Simulation summary

According to hybrid DFT (HSE06), monoclinic WSrBa2O6 (space group P2_1/c, monoclinic) has a calculated energy gap of 4.41 eV.
According to r2SCAN+rVV10, rhombohedral Hf2BBi (space group R-3m, rhombohedral) has a magnetic moment per atom of 0.00 μB per atom.
At the DFT (r2SCAN) level, LiNiRhGe (space group F-43m) shows a r2SCAN electron-phonon resistivity at 300 K in the lowest-resistivity direction of 8.41 μΩ cm, a r2SCAN electrical resistivity anisotropy ratio (max/min) of 1, a ρ_ph(77 K) from Ziman's resistivity formula of 1.23 μΩ cm, a temperature coefficient of the phonon-limited resistivity at 300 K in r2SCAN of 0.37 % per K, an electron transport lifetime τ_tr at 300 K (Drude model, r2SCAN) of 20.1 fs and a ħω_p (r²SCAN) of 5.37 eV.
At the r2SCAN+rVV10 level, orthorhombic Ga2BaSe4 (space group Cccm, orthorhombic) shows a hole effective mass in the heaviest direction of 1.20 m₀, a separation ΔE between the top valence band and the next lower band at the hole band edge of 0.02 eV, a minimum interband spacing to the next-higher band over near-edge electron states of 1.02 eV, a smallest separation ΔE_min to the next band for near-edge hole states of 0.00 eV, an absolute CBM offset between spin channels of 0.00 eV and a splitting between the spin-up and spin-down valence band maxima of 0.00 eV.